DFT results

TiN(001)–LaAlO₃(112̄0) interface by r²SCAN+rVV10 (remark: this method failed a lab check: a work of adhesion's change between two substrates) → work of separation 1.14 J/m², work of adhesion (at most twice the metal's surface energy) 1.14 J/m², contact angle 111 degrees
CuAu(101)–VB(111) interface by r²SCAN+rVV10 → work of separation 2.90 J/m², spacing 1.87 Å
Fd3̄m Si(110) covered by P4̄m2 Si₃Ge(112) [diamond structure (110)] by r²SCAN+rVV10 → work of separation 3.60 J/m², shortest distance across 2.35 Å, interface dipole 0.00 eV
Mo(110)–CaO(110) interface by r²SCAN+rVV10 (remark: this method failed a lab check: a work of adhesion's change between two substrates) → work of separation 1.61 J/m², work of adhesion (at most twice the metal's surface energy) 1.61 J/m², contact angle 121 degrees
I4/mmm Nd₂O₂Te(101) covered by Pnma ZrPtGe(001) by r²SCAN+rVV10 (remark: this method failed a lab check: work of separation) → work of separation 1.52 J/m²
bilayer WFeCl5 by r²SCAN+rVV10 → work of separation 0.216 J/m², shear stiffness 11.1 GPa/nm, gap between the layers' outermost nuclei 2.633 Å
F-43m ZnS(110) on F-43m AlP(110) by r²SCAN+rVV10 → work of separation 1.86 J/m², shortest distance across 2.32 Å, interface dipole -0.15 eV
I4̄2d MgGeAs₂(101) covered by I4̄2d AgInS₂(101), lattice match 2 by r²SCAN+rVV10 → work of separation 0.97 J/m², shortest distance across 2.40 Å, interface dipole 0.97 eV
F4̄3m BAs(111)B covered by P3̄m1 Pd₃P₂S₈(0001) by r²SCAN+rVV10 → work of separation 0.87 J/m², shortest distance across 1.90 Å, interface dipole -0.24 eV
Fm3̄m KBr(100) covered by F4̄3m CdTe(100) by r²SCAN+rVV10 → work of separation 0.31 J/m², shortest distance across 2.96 Å, interface dipole 1.32 eV
Ia3̄d Y₃Al₅O₁₂(100) covered by Fm3̄m Pd(100) by r²SCAN+rVV10 (remark: this method failed a lab check: work of separation) → work of separation 1.35 J/m²
Pb(001)–La₂O₃(0001) interface by r²SCAN+rVV10 (remark: this method failed a lab check: a work of adhesion's change between two substrates) → work of separation 0.42 J/m², work of adhesion (at most twice the metal's surface energy) 0.42 J/m², contact angle 96 degrees